Within DFT-PBEsol, Cu substituting for Au in Nb3Au in P4/mmm (1 in 8) is found to have an energy of substitution of 0.7 eV.